Computed values

formula & case & theory & average Bader charge per In atom [e] & average Bader charge per Hf atom [e] & average Bader charge per O atom [e] \\
\hline
polar orthorhombic (Pca21) HfO$_2$ with In on 6.25% of the cation sites and compensating vacancies on 1.56% of the O sites & polar-phase (111) in-plane lattice, ε$_∥$ = 0%, this phase in its lowest-energy epitaxial orientation, single quasirandom Hf$_{30}$In$_2$O$_{63}$ supercell & r2SCAN+rVV10 & 2.00 & 2.73 & -1.36 \\